Task: estimate the r2SCAN result for Al substituting for Si at the (211) twin boundary in C11b WSi₂ (substituting for Si 2.0 Å from the boundary plane, one solute atom per 0.85 nm²) (remark: not checked against measurements).
Answer: segregation energy relative to a substitutional site in bulk WSi₂ (negative = favorable segregation) 0.10 eV